Calculated properties

PBEsol run on Nb2AlC MAX phase (P6_3/mmc), +2% (11-20) biaxial strain finished: mean atomic volume = 14.7 Å^3/atom
PBEsol run on Ta2O5 (Pbam) finished: crystal density = 6.018 g/cm^3, mean nearest-neighbor separation = 1.864 angstrom, lattice parameter a = 5.710 angstrom, b-axis lattice constant = 11.95 angstrom, unit-cell edge length c = 3.574 angstrom, closest interatomic contact involving tantalum = 1.821 angstrom; vs experimental value: Ta2O5 (phase not stated): density 8.24 g/cm³
PBEsol run on BeZnO2 (C2/m) finished: mean atomic volume = 10.2 Å^3/atom
HSE06 run on InGaAlN3 (P3m1) finished: computed direct gap Eg,dir = 1.710 eV
PBE run on CuNbWO6 (R3) (remark: doubtful) finished: effective mass of electrons = 1.10 m0
PBE run on ZrTi3Si3Ge (Pm) finished: mean atomic volume = 16.1 Å^3/atom
WC run on Sr3ZrTi2O9 (P-3m1), +2.25% shear strain between [11-20] and [0001] finished: harmonic average of the effective mass of holes over crystal directions = 1.191 m0, strain-induced change in total energy = 2.376 meV/atom, shear stress = 2.696 GPa
PBE run on CaSrTi2O6 (Pmm2), +1.5% [100] uniaxial strain finished: lattice parameter a = 3.940 angstrom, b-axis lattice constant = 7.747 angstrom, unit-cell edge length c = 4.027 angstrom, crystal density = 4.315 g/cm^3, mean nearest-neighbor separation = 2.023 angstrom, shortest center-to-vertex distance in the Ca coordination polyhedron = 2.442 angstrom